First-principles data

r2SCAN gives the 40 In atoms in amorphous In-Ga-Zn oxide (In:Ga:Zn = 5:1:3) (defect-free, quenched sample 6) (remark: not checked against measurements; a learned potential made the glass) an average initial-state chemical shift in In 1s binding energy for the 20 sites that are 5-fold coordinated by oxygen, referenced to the mean over all indium sites of 0.02 eV and an average initial-state chemical shift in In 1s binding energy for the 20 sites that are 6-fold coordinated by oxygen, referenced to the mean over all indium sites of -0.02 eV.